Simulation summary

| compound | symmetry | system | method | result | expt. |
|---|---|---|---|---|---|
| CsLi$_2$TaSe$_4$ (cesium lithium tantalum selenide) | Ama2 | - | r2SCAN with spin–orbit coupling | valence spin splitting 0.00 meV; valence spin splitting coefficient α 0.05 eV Å; conduction spin splitting 14 meV; conduction spin splitting coefficient α 0.20 eV Å | - |
| C6H9ClN2 | P-1 | - | r2SCAN+rVV10 | electrons per atom (filled shells, C 2p) 2.9; band centre from the valence band top (filled shells, C 2p) -4.85 eV; electrons per atom (filled shells, H 1s) 0.7; band centre from the valence band top (filled shells, H 1s) -5.36 eV; electrons per atom (filled shells, N 2p) 3.2; band centre from the valence band top (filled shells, N 2p) -4.27 eV | - |
| filled skutterudite EuPt$_4$Ge$_{12}$ | - | Mössbauer signal from 151Eu nuclei | r²SCAN | isomer shift against EuF3 (Eu) -11.3 mm/s; quadrupole coupling (Eu) -0.09 mm/s | - |
| Sr$_3$MgSn$_6$ intermetallic | R-3c | - | r²SCAN | formation energy -0.49 eV/atom | - |
| La3SbTe2 | P-3m1 | - | r2SCAN+rVV10 | colour CIELAB (L*) 58; colour CIELAB (a*) 1; colour CIELAB (b*) -4; colour CIELAB (C*) 4 | - |
| La$_3$Cu$_4$Au$_2$ intermetallic | C2/m | - | r²SCAN | states at the Fermi level 0.62 per eV per atom | - |
| Am2 C3 N6 | C2/m | - | r²SCAN | states at the Fermi level 0.11 per eV per atom | - |
| LaMoO$_4$ (lanthanum molybdenum oxide) | Cmcm | - | r2SCAN+U | nearest neighbours (Mo–O) 1.78 Å; nearest neighbours (La–O) 2.41 Å | - |
| KSrCdBr$_5$ (potassium strontium cadmium bromide) | C2/c | - | r2SCAN+rVV10 | distance to the next valence band 0.03 eV | - |
| gallium(II) sulfide (GaS) | P-6m2 | - | r2SCAN+rVV10 | bulk over shear modulus 1.58; longitudinal sound speed 4.11 km/s; transverse sound speed 2.41 km/s; mean sound speed 2.67 km/s; Debye temperature 286 K; minimum lattice thermal conductivity 0.64 W/(m K) | GaS (hexagonal, P63/mmc): Debye temperature = 215 K |
| Sc2HfCo | Pnma | - | r²SCAN | states at Fermi level with spin-orbit coupling 0.94 per eV per atom; cohesive energy with spin-orbit coupling 4.78 eV/atom | - |
| B8 Cs1 F2 K1 O12 | P321 | - | r²SCAN | energy above hull 0.0 meV/atom; cohesive energy 6.30 eV/atom; density 2.81 g/cm³ | - |
| Na$_3$Mg$_2$F$_7$ (sodium magnesium fluoride) | I4/mmm | - | r²SCAN | distance to the next valence band 0.00 eV | - |
| DyHoMgS4 | Imma | - | r²SCAN | formation energy -2.19 eV/atom | - |
| Ag$_2$NiSnF$_8$ (silver nickel tin fluoride) | P2/m | - | r2SCAN+U | mean Bader charge (Ag) 0.82 e; mean Bader charge (Ni) 1.49 e; mean Bader charge (Sn) 2.82 e; mean Bader charge (F) -0.74 e | - |
| ScHf$_2$Ir$_9$ intermetallic | P4/mmm | - | r²SCAN | reflectance (450 nm) 41 %; reflectance (550 nm) 53 %; reflectance (633 nm) 58 %; reflectance (650 nm) 57 % | - |
| La$_2$Al$_2$I (lanthanum aluminum iodide) | P6$_3$/mmc | - | r2SCAN+rVV10 | shear modulus 36.9 GPa; Young's modulus 89.8 GPa; Poisson ratio 0.22; density 5.19 g/cm³; hydrostatic bulk modulus 52.1 GPa; universal anisotropy index 0.20 | - |
| SrRuIrAs$_2$ (strontium ruthenium iridium arsenide) | I-4m2 | - | r²SCAN | states at the Fermi level 0.36 per eV per atom | - |
| Ca$_2$Sn$_3$Bi$_3$ intermetallic | P-62m | - | r2SCAN+rVV10 | mean Bader charge (Ca) 1.34 e; mean Bader charge (Sn) -0.03 e; mean Bader charge (Bi) -0.86 e | - |
| Li$_2$CaIn intermetallic | Fm-3m | - | r²SCAN | formation energy -0.35 eV/atom | - |
| CeNiSn intermetallic | Pnma | - | r²SCAN | colour CIELAB (L*) 74; colour CIELAB (a*) 2; colour CIELAB (b*) 3; colour CIELAB (C*) 4 | - |
| SrZnAl$_3$ intermetallic | Cmcm | - | r²SCAN | mean Bader basin volume (Sr) 19.2 Å³; mean Bader basin volume (Zn) 26.0 Å³; mean Bader basin volume (Al) 20.1 Å³ | - |
| Sr2LaOsO6 | P21/c | - | r2SCAN shifted to the HSE06 gap | refractive index at long wavelengths 2.13; electronic permittivity 4.52; refractive index at 589 nm 2.23; birefringence at long wavelengths 0.024; birefringence at 589 nm 0.057; onset of direct absorption at 1 per μm 2.85 eV | - |
| MnNiRh$_{14}$ intermetallic | P4/mmm | - | r²SCAN | magnetic moment 0.04 μB/atom | - |